First-principles data

* tBuOH adsorbed on amorphous SiO2 with 4.1 OH per nm², coverage 0.69 per nm², intact: RPBE-D3//r2SCAN+rVV10 (remark: the same calculation in r2SCAN+rVV10 missed its lab check; one small patch, and a learned potential made the glass; the surface is metastable, as it has a lower form) E_ads (negative for stable adsorption) -1.12 eV